First-principles data

CaMnO3 (No. 62), FM spin arrangement by DFT (PBE) -> maximum site-projected spin moment 2.694 μB; vs expt.: CaMnO3 (perovskite, Pnma): ordered moment 2.7 μB (for Mn, 97% of Mn as Mn4+)